Simulation summary

Formula, Space group, System, Theory, Remark, Result
nickel monoaluminide, Pm-3m, "Cr_Ni at the (112) APB, one half-crystal displaced by 1/2[11-1] relative to the other", r²SCAN, -, m_Cr at the fault-plane nearest site 3.12 μ_B; magnetic moment of Cr far from the fault 2.91 μ_B
"splitting of surface-bound SiBr3N(CH3)2 into surface-bound N(CH3)2 and SiBr3 on the Si-terminated (210) face of TiSi (b shortest, a longest)", -, -, rev-vdW-DF2, not checked against measurements, ΔE of reaction with adsorbates at infinite separation -1.23 eV
bare Cu2O(111), -, "ordered monolayer of the thiol C7H8S (R-SH → RS* + H*, R = benzyl, H* on a surface anion), 3.23 molecules per nm², 1 per cell", rev-vdW-DF2, a non-stoichiometric surface may be more stable; includes a rearrangement of the surface, "average number of bonds between adsorbate and surface, N_b 2 per molecule; average length of the bonds between the molecule's sulfur and surface copper 2.19 Å"
acid hydrolysis of the Si–O bond in the SiO2 cluster model Si(OH)F2-OSiH3 by aqueous H3O⁺, -, "associative attack at 1 molar etchant, with 3 more water molecules included explicitly", ωB97M-V/SMD//B3LYP-D4, "this method missed its lab check; probably too high, as the hydronium must stay beside the bond", gas-phase electronic contribution to the activation free energy at 25 °C 29.2 kJ/mol; contribution of implicit solvation to the free energy of activation at 25 °C -20.8 kJ/mol; contribution of the zero-point energy change to the free energy of activation at 25 °C 5.2 kJ/mol; thermal enthalpy term ΔH‡_therm of the Gibbs energy of activation at 25 °C -6.2 kJ/mol; activation entropy term −TΔS‡ at 25 °C 66.3 kJ/mol
monoclinic zirconia, P2_1/c, "Sn interstitial migration, path: the lowest for long-range travel along one line, charge 0", r²SCAN, a rival form or path lies close; not checked against measurements, diffusion barrier at -1.5% volume change under isotropic (hydrostatic) strain 2.304 eV; diffusion barrier at +1.5% volume change under isotropic (hydrostatic) strain 1.987 eV; migration energy at -2% biaxial strain in the (001) plane 2.190 eV; migration energy at +2% biaxial strain in the (001) plane 1.860 eV; activation energy for migration with uniaxial stress along [100] giving -1% strain 2.225 eV; activation energy for migration with uniaxial stress along [100] giving +1% strain 2.092 eV
gas-phase reaction [Zn(SiMe3)2]2 → 2 Zn(SiMe3)2, -, -, a collision-limit estimate on r²SCAN-D4//PBE0-D3(BJ), not checked against measurements; the dimer is a loose pair, "log10(k∞,max/s⁻¹) at 200 °C 12.1"
gas-phase dissociation In(Me-amd) → In + Me-amd, -, "Me-amd: N,N'-dimethylacetamidinato", PBE0-D3(BJ)//ωB97X-D3(BJ), not checked against measurements, bond dissociation energy D_0 3.13 eV
"(2×2)-O/Ru(0001) (0.25 ML, hcp hollow)", -, "surface Ru atom (bonded to H and 9 Ru; 1.2 Å below the adsorbate-free surface's top heavy atom) beside the adsorbed product of the step N2H4 → NHNH2* + H* (N2H4 dissociates at a bond to H), adsorbate coverage of 0.99 per nm²", RPBE ΔSCF on r²SCAN+rVV10 geometries, the product may have lower forms, binding energy E_b of the ruthenium 3d5/2 level with respect to the Fermi energy after calibration to one experimental line 279.54 eV; ruthenium 3d5/2 core-electron binding energy shift (ΔCEBE) from the same level in the substrate -0.45 eV